Compound, Symmetry, Case, Theory, Result
NbRu5Al4, "P4/mmm, No. 123", under 5 GPa pressure, PBEsol, density of states within about 0.2 eV of the Fermi level 0.611 states/eV per atom
Sc3CoGa3Ge2, "P-62m, No. 189", under uniaxial strain of -0.75% in the [1-100] direction, HSE12s, "density of states within about 0.2 eV of the Fermi level 0.204 states/eV per atom; energy relative to the unstrained cell 0.520 meV/atom; uniaxial stress, positive in tension -1.292 GPa"